1. aqueous [Zn(C6H8N3O2)(H2O)3]⁺, octahedral, singlet, ligand bound by 1 amine N, 1 carboxyl O and 1 ring N, protonated at ring N; ligand, in any protonation state: L-histidinate: ωB97M-V/SMD//B3LYP-D4 with no outer waters intrinsic atomic orbital charge on Zn 1.54 e, intrinsic atomic orbital charge on the L-histidinate ligand -0.73 e, mean intrinsic atomic orbital charge per water ligand 0.06 e, intrinsic atomic orbital charge on the most positive H 0.432 e
2. [Zn(C6H12NO4)(H2O)2]+ (solvent: water), distorted octahedral, singlet, ligand bound by 2 alcohol OH, 1 amine N and 1 carboxyl O, protonated at coordinated alcohol O ×2; ligand, in any protonation state: bicinate: ωB97M-V/SMD//B3LYP-D4 with no outer waters intrinsic atomic orbital charge on Zn 1.55 e, intrinsic atomic orbital charge on the bicinate ligand -0.69 e, mean intrinsic atomic orbital charge per water ligand 0.07 e, intrinsic atomic orbital charge on the most positive H 0.438 e